{"compound": "RhLuO3 perovskite", "method": "Boltzmann equation in r2SCAN", "mean width of the phonons, as a share of their frequency, at 300 K by the Boltzmann equation in r2SCAN [%]": 17.03}
{"compound": "Sc2SiTe", "space_group": "I41/amd, tetragonal", "system": "temperature: 300", "method": "Boltzmann equation in r2SCAN", "mean width of the phonons, as a share of their frequency, at 300 K by the Boltzmann equation in r2SCAN [%]": 1.20, "share of the lattice thermal conductivity that is tunnelling between modes at 300 K by the Boltzmann equation in r2SCAN [%]": 2.00}
{"compound": "CuTl3Br6", "space_group": "P21/c, monoclinic", "method": "Boltzmann equation in r2SCAN+rVV10", "mean width of the phonons, as a share of their frequency, at 300 K by the Boltzmann equation in r2SCAN [%]": 17.12}
{"compound": "Ag4TeS5", "space_group": "P-1", "system": "temperature: 300", "method": "Boltzmann equation in r2SCAN+rVV10", "mean width of the phonons, as a share of their frequency, at 300 K by the Boltzmann equation in r2SCAN [%]": 17.01}
{"compound": "ZnCa5O6", "space_group": "C2/m, monoclinic", "method": "Boltzmann equation in r2SCAN", "mean width of the phonons, as a share of their frequency, at 300 K by the Boltzmann equation in r2SCAN [%]": 22.24}
{"compound": "Cu3SbSe4", "space_group": "I-42m, tetragonal", "system": "temperature: 300", "method": "Boltzmann equation in r2SCAN+rVV10", "mean width of the phonons, as a share of their frequency, at 300 K by the Boltzmann equation in r2SCAN [%]": 3.27, "share of the lattice thermal conductivity that is tunnelling between modes at 300 K by the Boltzmann equation in r2SCAN [%]": 3.21}
{"compound": "Al6Ca4O12Te", "space_group": "I-43m, cubic", "method": "Boltzmann equation in r2SCAN", "mean width of the phonons, as a share of their frequency, at 300 K by the Boltzmann equation in r2SCAN [%]": 2.89}
{"compound": "MgHg4Se5", "space_group": "I-4m2", "method": "Boltzmann equation in r2SCAN+rVV10", "mean width of the phonons, as a share of their frequency, at 300 K by the Boltzmann equation in r2SCAN [%]": 16.56}
{"compound": "NaGeSbTe3", "space_group": "P3m1, trigonal", "method": "Boltzmann equation in r2SCAN", "mean width of the phonons, as a share of their frequency, at 300 K by the Boltzmann equation in r2SCAN [%]": 9.13}
{"compound": "La2GeH2", "space_group": "P-3m1, trigonal", "system": "temperature: 300", "method": "Boltzmann equation in r2SCAN", "mean width of the phonons, as a share of their frequency, at 300 K by the Boltzmann equation in r2SCAN [%]": 3.34, "share of the lattice thermal conductivity that is tunnelling between modes at 300 K by the Boltzmann equation in r2SCAN [%]": 1.29}
{"compound": "CrRb2O4", "space_group": "Pnma, orthorhombic", "method": "Boltzmann equation in r2SCAN", "mean width of the phonons, as a share of their frequency, at 300 K by the Boltzmann equation in r2SCAN [%]": 20.34}
{"compound": "Hf2PbBaO6", "space_group": "R3, rhombohedral", "system": "temperature: 300", "method": "Boltzmann equation in r2SCAN", "mean width of the phonons, as a share of their frequency, at 300 K by the Boltzmann equation in r2SCAN [%]": 8.47}
{"compound": "aluminate sodalite Al6Cd4O12S", "method": "Boltzmann equation in r2SCAN", "mean width of the phonons, as a share of their frequency, at 300 K by the Boltzmann equation in r2SCAN [%]": 1.20}
{"compound": "Sr2Ge3O8", "space_group": "C2/m", "method": "Boltzmann equation in r2SCAN", "mean width of the phonons, as a share of their frequency, at 300 K by the Boltzmann equation in r2SCAN [%]": 16.42}
{"compound": "Sr5Bi3O", "space_group": "Pnma", "system": "temperature: 300", "method": "Boltzmann equation in r2SCAN+rVV10", "mean width of the phonons, as a share of their frequency, at 300 K by the Boltzmann equation in r2SCAN [%]": 2.83, "share of the lattice thermal conductivity that is tunnelling between modes at 300 K by the Boltzmann equation in r2SCAN [%]": 19.28}